Calculated properties

1. AlOCl [Pca21]: HSE12s calculated smallest valence-to-conduction band gap at the same k-point 5.830 eV, orientationally averaged effective hole mass (harmonic average) 1.677 m0
2. hexagonal MgCuP [P6_3/mmc], Ga_Mg center, 5.56% Ga: LDA electronic DOS in a window of about ±0.4 eV centered on the Fermi energy 0.114 states/eV per atom
3. tetragonal Ba4Ca5 [I4/mmm], Y_Ba center, 1 in 12: r2SCAN electronic DOS in a window of about ±0.4 eV centered on the Fermi energy 1.474 states/eV per atom
4. ZrTi2Sn2Se10 [C2/m], sheet, 1 layer: r2SCAN+D3(BJ) cleavage energy Ecl 0.34 J m-2
5. orthorhombic V2Ru5Ir [Amm2]: HSE06 electronic DOS in a window of about ±0.4 eV centered on the Fermi energy 0.892 states/eV per atom
6. CdZn4SSe4 [I-4m2]: HSE12 calculated Eg 2.48 eV
7. monoclinic In5Ga2P3Sb4 [Cm]: HSE06 calculated HOMO-LUMO energy gap ΔEHL 0.086 eV
8. Li2AuSn2 [I41/amd], (001) surface, 14.7 Å film: BEEF-vdW electronic DOS in a window of about ±0.2 eV centered on the Fermi energy 0.427 states/eV per atom
9. (0 0 1) orthorhombic Pd6CuAl2 surface [Fmmm], 12.1 Å film: r2SCAN+D3(BJ) workfunction 4.75 eV
10. monoclinic ZrPtSi2 [P2_1/m], Vac_Si (q = 0) center (8-fold site), 32-atom cell: r2SCAN+D3(BJ)-ATM+SOC electronic DOS in a window of about ±0.4 eV centered on the Fermi energy 0.343 states/eV per atom
11. orthorhombic SrHgSn [Cmc2_1], La_Sr center, 1 in 8: r2SCAN unit-cell parameter a 4.931 Å, b-axis length 8.552 Å, cell parameter along the c axis 8.327 Å, mean dopant–neighbour distance over the 14 closest atoms 3.616 Å, change in average atomic volume -0.219 %
12. CrAu8Ag2 [P-1], (010) surface, 9.8 Å film: r2SCAN (remark: not the ground state) total magnetic moment per atom 0.41 μB per atom
13. (1 1 0) orthorhombic WSnS3Te surface [Imm2], 10.5 Å film: HSE06 (remark: doubtful: this k-mesh is coarse for a metal) workfunction 5.17 eV
14. La2Sc2BiSb [I4mm]: PBEsol second-order elastic constant C33 119.1 GPa, second-order elastic constant C44 22.93 GPa, VRH Poisson's ratio 0.298, polycrystalline longitudinal sound velocity 3.930 km s⁻¹, transverse elastic wave velocity in the polycrystal 2.109 km s⁻¹, θD^el 230.1 K
15. TiVN [P3m1], (11-20) surface, 8.7 Å film: PBEsol workfunction 3.37 eV
16. monoclinic HfNb3C2N2 [Cm]: PBEsol electronic DOS in a window of about ±0.4 eV centered on the Fermi energy 0.365 states/eV per atom
17. MoRu2Ni, (100) film, about 8 Å thick ({11-20} on the underlying hexagonal axes), with Pt for the outermost Ni: PBEsol electronic DOS in a window of about ±0.2 eV centered on the Fermi energy 1.159 states/eV per atom
18. (10-10) hexagonal Ca3Pd2In3Ge surface [P-62m], 6.6 Å film: HSE12s (remark: doubtful: it includes the strain energy of another functional's geometry) specific surface energy 0.84 J m-2
19. ScAuAg, thin (110)-oriented layer, about 7 Å thick, with Cu for the outermost Ag: optB88-vdW workfunction 4.22 eV
20. (1 0 0) tetragonal TiMoN surface [P4/nmm], 6.1 Å film: MS1 workfunction 3.41 eV
21. tetragonal Y2Pt4Ga3Si [P-4m2], Pb_Si center, 1 in 4: PBEsol electronic DOS in a window of about ±0.4 eV centered on the Fermi energy 0.469 states/eV per atom
22. (1 1 0) tetragonal RhPdZnAl surface [P4mm], 6.4 Å film: BEEF-vdW electronic DOS in a window of about ±0.2 eV centered on the Fermi energy 0.383 states/eV per atom
23. cubic Mn2CoGa [F-43m], vanadium atom occupying a Co lattice site, 1 in 8: PBEsol (remark: doubtful: the cells may be in different spin or electronic states, so their differences needn't come from the stated change) electronic DOS in a window of about ±0.4 eV centered on the Fermi energy 0.745 states/eV per atom, spin polarisation of the electronic states near the Fermi level 34.75 %, net spin magnetic moment per cell 16.39 μ_B
24. orthorhombic Ba2Ga3Sn [Pmm2], Sb_Sn center, 1 in 4: HSEsol electronic DOS in a window of about ±0.4 eV centered on the Fermi energy 0.374 states/eV per atom
25. (0 1 0) monoclinic Cu2GeO3 surface [Cc], 10.6 Å film: vdW-DF2 (remark: doubtful: it includes the strain energy of another functional's geometry) specific surface energy 0.79 J m-2
26. (11-20) trigonal RbHgBiBr6 surface [P312], 14.6 Å film: PBEsol calculated Eg 2.62 eV
27. Pt7Au2 [P-31m], (0001) surface, 20.6 Å film: TM electronic DOS in a window of about ±0.2 eV centered on the Fermi energy 1.380 states/eV per atom
28. (0 0 1) monoclinic V4Rh surface [C2/m], 10.5 Å film: PET-MAD-S 1.6 (machine-learned potential) specific surface energy 2.82 J m-2
29. monoclinic MoAl5 [C2/c], Si_Mo center, 1 in 6: r2SCAN+D3(BJ) electronic DOS in a window of about ±0.4 eV centered on the Fermi energy 0.324 states/eV per atom
30. WC-type zirconium monotelluride, Se_Te center, 1 in 18: LDA (remark: doubtful: it includes the strain energy of another functional's geometry) substitutional energy -0.72 eV
31. monoclinic CaB2N4H16 [C2/m], Si_B center, 1 in 6: LDA net spin magnetic moment per cell 1 μ_B, largest single-site spin moment (m_max) 0.075 μ_B
32. (1 0 0) tetragonal Nb4W5 surface [I4/mmm], 4.8 Å film: r2SCAN specific surface energy 3.83 J m-2